Simulation summary

* gas-phase ion-pair formation e⁻ + tBu-amd → CH3C(N)NC(CH3)3⁻ + tBu⁺ + e⁻, parent molecule: the neutral radical of the N,N'-di-tert-butylacetamidinato ligand: B2GP-PLYP-D3(BJ)//ωB97X-D3(BJ) (remark: not checked against measurements) thermochemical threshold at 0 K 7.48 eV
* reaction Ru(C6H6)(chd)* → Ru(C6H6)* + chd* on Ru(0001) precovered with 7.5 O per nm², 1.59 nm² cell, chd: 1,3-cyclohexadiene: harmonic transition-state theory on optB88-vdW//rev-vdW-DF2 (remark: the same calculation in rev-vdW-DF2 missed its lab check on clean surfaces' barriers; may be too fast, as any rise to the separated fragments isn't counted) log10 of the rate constant of the forward reaction in s⁻¹ at 200 °C -22.4, log10 of the rate constant of the forward reaction in s⁻¹ at 300 °C -16.2, log10 of the rate constant of the forward reaction in s⁻¹ at 400 °C -11.9, log10 of the reactive sticking probability at 300 °C, assuming no blocking by the layer -22.2
* amorphous Si2N2O with 1.7 NH2, 3.4 OH and 3.4 NH per nm², MoOCl4 adsorbed, 1.18 nm² cell: optB88-vdW//r²SCAN+rVV10 (remark: not checked against measurements; one patch of a glass that a learned potential made; the slab has a lower form) adsorption energy of the intact molecule, negative when bound -1.21 eV
* Al(CH3CH(CH2)CH3)(N(CH3)2) adsorbed on Al-terminated Al3Ta(110): optB88-vdW//rev-vdW-DF2 (remark: the same calculation in rev-vdW-DF2 missed its lab check) E_f (vs. Al(s), CH4(g), NH3(g), H2(g)) 2.25 eV
* 4H-silicon carbide, complex formed by a C antisite on the Si site and a Si vacancy defect, 4H polytype, charge -1, Cs symmetry, local vibrational mode: the highest of 3, mostly of atoms other than the defect's C, in a phonon gap: PBEsol at r²SCAN's lattice (remark: its lab check passed, but had no case like this; the ground state's spin is unsure) harmonic frequency ω 707 1/cm
* hydrogen-passivated Ge(100)-2×1 surface with one hydrogen atom on each dimer atom, etch step (*Ge)2(*GeH)GeH + HF(g) → (*Ge)(*GeH)GeHF + *GeH (HF breaking the Ge-Ge back bond), periodic slab with a lateral area of 1.28 nm²: r²SCAN+rVV10 (remark: not checked against measurements) energy change on adsorption of the intact reactant (negative if bound) -0.24 eV, reaction energy ΔEr (product relative to isolated reactants) 0.36 eV
* clean m-HfO2(-111), F atom (in F5W; bonded to W; F-W 1.84 Å) of reacted WF6 (split into F5W (on Hf and O) and F (on Hf)), adsorbed at a surface density of 0.76 × 10¹⁴ per cm²: HSE06 ΔSCF on r²SCAN+rVV10 geometries (remark: its lab check passed, but had no case like this; other products may be lower) EB(F 1s) (adsorbate-free surface E_vac = 0, calibrated to one experimental line) 690.06 eV
* HfO2 in the tetragonal P42/nmc phase with 3.12% anion-site N substitution and compensating vacancies on 1.56% of the O sites, epitaxially constrained to the polar phase's +2% biaxially strained (001) plane, in its own most stable orientation, Hf32O61N2 cell: r²SCAN+rVV10 (remark: the tetragonal cell is distorted, and is tetragonal only on average) volume per cation 34.23 Å^3, mean of the two in-plane normal stresses (positive in tension) 6.6 GPa